Calculated properties

GGA-PBEsol predicts that NiAs2O6 in P-31m, no. 162 has a heat of formation of -1.17 eV atom⁻¹.

GGA-PBE gives Pt2PbS2Te in P-4m2, no. 115 (-0.8% (100) biaxial strain) an E_strain of 1.266 meV per atom and an average in-plane stress (σxx + σyy)/2 (tensile > 0) of -0.988 GPa.

GGA-PBEsol predicts that NaI in Fm-3m (+0.5% biaxial strain in the (111) plane) has a computed minimum direct band gap of 3.562 eV. Experimentally, unstrained NaI (Fm-3m) has a band gap of 5.8 eV.

DFT-LDA gives a freestanding sheet of WNbTe4 (uniaxially strained by +1% along a shortest lattice vector) a lattice constant a of 3.547 Å, a unit-cell edge length b of 6.069 Å, an average nearest-neighbor distance ⟨dNN⟩ of 2.718 Å, a thickness d from the bottommost to the topmost atom of 3.815 Å, a d_min(W–first shell) of 2.694 Å and a longest W bond length in the first coordination shell of 2.730 Å.